Computed values

At the PET-OMat-S (machine-learned potential) level, GeSi3 [P3m1] (-1.2% biaxial strain in the (0001) plane) shows a ΔE vs. the undeformed cell of 3.843 meV per atom and an average in-plane stress (tensile positive) of -2.500 GPa.
According to r2SCAN, hcp Ag [P63/mmc] (+3% biaxial strain in the (0001) plane) (remark: without LO-TO splitting) has a maximum zone-center phonon frequency (no LO-TO splitting) of 167 1/cm.
At the PBE level, Sc2YTiO6 [R32, #155] (at 10 GPa) shows a change in cell volume of -6.873 %.
According to PBEsol, hexagonal GaInO3 [P6_3/mmc, #194] (-1% biaxial strain in the (0001) plane) has a static dielectric constant κ of 12.4.
According to PBE, MoWO6 [P4mm] (-2.4% biaxial strain in the (001) plane, other dimensions held) has an average in-plane stress (tensile positive) of -11.76 GPa.
At the PBE level, an atomically thin sheet of MoWSe4 shows a CBM depth below vacuum of 3.79 eV.
According to MACE-MPA-0 (machine-learned potential), Al2BiLuO6 [Fm-3m, #225] has a Hill-averaged shear modulus G_H of 122.5 GPa, a Young's modulus (Voigt–Reuss–Hill average) of 304.9 GPa, an elastic constant C11 of 332.6 GPa, an elastic constant C12 of 131.8 GPa and an elastic constant C44 of 140.0 GPa.
According to MACE-MPA-0 (machine-learned potential), CdMgSn2O6 [R3] has a B_0 of 134 GPa.
According to LDA, WSnTe8 [P422, #89] has a calculated VBM–CBM gap of 0.00 eV.
According to LDA, TiO2 [P6_3/mmc, #194] (remark: doubtful) has an orientationally averaged effective hole mass (harmonic average) of 1.346 m0. In the lab, TiO2 (anatase, I41/amd) shows a hole mass of 0.8 m_e.
According to PBEsol, Zn3Mg4O7 [Cm, #8] (+3% uniaxial strain along [001]) (remark: doubtful) has an orientationally averaged effective hole mass (harmonic average) of 1.095 m0.
According to PBE, a sheet of TiMoSe4 has an electronic DOS in a window of about ±0.2 eV centered on the Fermi energy of 0.554 states/eV per atom.
At the r2SCAN level, Zr3GeO8 [Amm2, #38] shows a calculated VBM–CBM gap of 3.05 eV.
At the LDA level, Te8Se [C2, #5] shows a B_0 of 44 GPa.
At the PBE level, Ti2SrBaO6 [P4/mmm, #123] (+0.75% uniaxial strain along [001]) shows an a of 3.981 Å, a length of lattice vector c of 8.032 Å, a mass per unit volume of 5.436 g/cm³, an average nearest-neighbour interatomic distance of 2.150 Å, a smallest first-neighbour distance of strontium of 2.778 Å and a longest Sr–X distance (X = first-shell neighbor) of 2.815 Å.
At the PBE level, Ruddlesden-Popper Fe2Sr3O6 [I4/mmm, #139] shows a calculated VBM–CBM gap of 0.00 eV.